Formula  Symmetry  System  Theory  Result
HfZn7  Fm-3m  -  PET-OMAD-S (machine-learned potential)  bulk elastic modulus 99 GPa
B2GaGeHf4  P-6m2  keeping the Hf4GaGeC2 lattice  PET-MAD-S 1.6 (machine-learned potential)  stiffness matrix element C44 110.2 GPa; polycrystalline Poisson's ratio ν (Hill average) 0.280; speed of sound (longitudinal, polycrystalline) 4.646 km/s; transverse wave speed c_T in a polycrystalline solid 2.570 km/s; θ_D^el 338.3 K
Ge2Se3Sn4Te3  P2/m  at a pressure of 2 GPa  r2SCAN  lattice constant a 7.284 angstrom; b-axis length 4.234 angstrom; unit-cell parameter c 10.44 angstrom; crystal density 6.392 g/cc; nearest-neighbor distance averaged over all atoms 2.939 angstrom
Al5As5B2P2  R3m  +3% equibiaxial strain in (0001), other strain components zero  SCAN  conduction-band effective mass 0.27 mₑ
F6KNRb2  Fm-3m  -  HSE06  calculated E_g^dir 4.458 eV; harmonic mean of the directional hole effective masses 2.214 mₑ
Ag3NaS2Se2Zr  Cmm2  -  PET-MAD-S 1.6+D3(BJ) (machine-learned potential)  volume 25.9 Å³ per atom
Hg6S3Se2Te  R3m  -  PBEsol  enthalpy of formation -0.16 eV atom⁻¹
AsPd2Te3  P-3m1  -  rVV10  density of states within about 0.4 eV of the Fermi energy 0.420 states/eV per atom